Calculated properties

kyanite (Al2SiO5) in P-1, triclinic, cadmium-on-aluminum substitution (site 2 of 4), 1 in 8
functional: r2SCAN
cell parameter a: 5.700 Å
b: 7.231 Å
c: 7.919 Å
average nearest-neighbor distance at the 6-coordinate dopant site: 2.162 Å
volumetric strain based on volume per atom: 4.925 %